Calculated properties

formula & symmetry & functional & result \\
\hline
Ra2ZrSnO6 & Fm-3m, cubic & r2SCAN & electrons per atom (filled shells, O 2p) 5.1; band centre from the valence band top (filled shells, O 2p) -1.55 eV \\
C2H6N8O3Pb & P21/c, monoclinic & r2SCAN+rVV10 & electrons per atom (filled shells, Pb 6s) 1.9; band centre from the valence band top (filled shells, Pb 6s) -4.78 eV; electrons per atom (filled shells, Pb 6p) 1.0; band centre from the valence band top (filled shells, Pb 6p) -3.10 eV; electrons per atom (filled shells, C 2p) 2.4; band centre from the valence band top (filled shells, C 2p) -6.01 eV \\